{"compound": "Sb2O2BrI", "space_group": "P4mm", "system": "sheet, 2-layer-thick film", "method": "PET-OMat-S+D3(BJ) (machine-learned potential)", "energy of cleavage [J m⁻²]": 0.3}
{"compound": "InGaSeTe", "space_group": "P3m1", "system": "sheet, 2-layer-thick film", "method": "PBE+D3(BJ)", "energy of cleavage [J m⁻²]": 0.3}
{"compound": "In2AlP2As", "space_group": "P3m1", "method": "DFT (PBEsol)", "formation enthalpy [eV per atom]": -0.3}
{"compound": "(110) Ti2HfCN2 surface", "space_group": "I4/mmm", "system": "t_film = 6.6 Å", "method": "revPBE", "density of states within about 0.2 eV of the Fermi energy [states/eV per atom]": 0.288}
{"compound": "Fe4Sb3AsS4", "space_group": "P1", "method": "DFT (PBE)", "me* [m₀]": 1.01}
{"compound": "intermetallic Y3ScPt4Bi4", "space_group": "P-43m", "method": "DFT (PBEsol)", "D_calc [g/cm³]": 11.13, "mean NN distance [angstrom]": 2.836, "cell parameter a [angstrom]": 6.601, "average distance between Y and its 4 nearest neighbours [angstrom]": 2.882, "average distance between Sc and its 4 nearest neighbours [angstrom]": 2.789}
{"compound": "magnesium sulfide MgS", "space_group": "P3m1", "system": "neutral magnesium monovacancy (V_Mg) (site 6 of 8), 64-site supercell", "method": "DFT (r2SCAN)", "computed width of the largest electronic gap close to EF [eV]": 3.023, "computed HOMO-LUMO gap [eV]": 0.434}
{"compound": "GeTe", "system": "substitutional antimony impurity at the germanium site (Sb_Ge) in a sheet, 25% Sb doping", "method": "hybrid DFT (HSE06)", "remark": "doubtful: the k-mesh, or the interpolation on it, may be too coarse", "computed HOMO-LUMO gap [eV]": 0.000, "total spin magnetic moment of the cell [μB]": 1, "largest atomic spin magnetic moment [μB]": 0.272}